Simulation summary

| crystal | space group | case | theory | remark | ΔE_sub [eV] |
|---|---|---|---|---|---|
| sphalerite (zinc(II) sulfide) | - | chromium-for-zinc substitution (Cr(Zn)), 1 in 16 | r²SCAN+rVV10 | - | 1.28 |
| CMoNZr | P3 | tin-for-zirconium substitution (Sn(Zr)) (3-fold site), 1 in 9 | DFT-PBEsol | - | 2.87 |
| Al3CuTi4 | P4/mmm | tin-for-aluminum substitution (Sn(Al)) (site 2 of 2), 1 in 12 | DFT (r2SCAN) | - | 0.29 |
| LuO6ScY2 | P-6m2 | nitrogen-for-oxygen substitution (N(O)) (next to 3 Lu), 1 in 18 | DFT-PBEsol | - | 5.28 |
| LiScTi2O6 | Pmc21 | Pb substituting for Li, 1 in 4 | PET-OMat-S (machine-learned potential) | - | 3.54 |
| O9Sc4Sr3 | R3 | potassium-for-strontium substitution (K(Sr)) (site 3 of 3), 1 in 6 | DFT (r2SCAN) | - | 4.49 |
| 1T-titanium(IV) sulfide | - | chromium-for-titanium substitution (Cr(Ti)), 1 in 9 | hybrid DFT (HSE06) | doubtful: it includes the strain energy of another functional's geometry | 2.56 |
| Sb2Sn2Te5 | P-3m1 | bismuth-for-antimony substitution (Bi(Sb)), 1 in 8 | rev-vdW-DF2 | - | -0.26 |
| OScZr3 | Pm-3m | bismuth-for-scandium substitution (Bi(Sc)), 1 in 8 | r²SCAN-L | doubtful: it includes the strain energy of another functional's geometry | 0.29 |
| AlCNb2 MAX phase | P63/mmc | magnesium-for-aluminum substitution (Mg(Al)), 1 in 8 | PET-MAD-S 1.6 (machine-learned potential) | - | 1.08 |
| Nb3Te | Pm-3n | sulfur-for-tellurium substitution (S(Te)), 1 in 16 | DFT (r2SCAN) | - | 0.38 |
| MAX-phase CGaTa2 | - | nickel-for-gallium substitution (Ni(Ga)), 1 in 8 | DFT (r2SCAN) | doubtful | 0.91 |
| ordered Hf0.5Ti0.5SSe | P2/m | antimony-for-titanium substitution (Sb(Ti)), 1 in 4 | r²SCAN+D3(BJ) | - | 3.89 |
| Ni3Sc2Zn | P63/mmc | titanium-for-scandium substitution (Ti(Sc)), 1 in 12 | DFT (r2SCAN) | - | 0.60 |
| AuRh3Zn4 | Pmmm | silver-for-gold substitution (Ag(Au)), 1 in 4 | hybrid DFT (HSE06) | - | 0.37 |
| barium titanium oxide (BaTiO3) | C2221 | selenium-for-oxygen substitution (Se(O)) (site 3 of 5), 1 in 18 | optPBE-vdW | doubtful: it includes the strain energy of another functional's geometry | 4.65 |